Calculated properties

With HSE06 hybrid DFT, we obtain for B2 Mg1 S4 in #87 a calculated largest spacing between adjacent energy levels near the Fermi level of 3.165 eV and a calculated E_LUMO − E_HOMO of 3.165 eV.